Computed values

Task: estimate the PBEsol on HSE06 geometries result for In on Hf's site next to La on Hf's site in monoclinic HfO2 (space group P21/c) (charge -1, spin 1/2, about C1 symmetry, nucleus: Hf with 7 O at 2.05 to 2.21 Å, 2.18 Å from the atom with the most spin) (remark: this charge is never the stable one).
Answer: net spin within the atom's Voronoi cell -0.005 electrons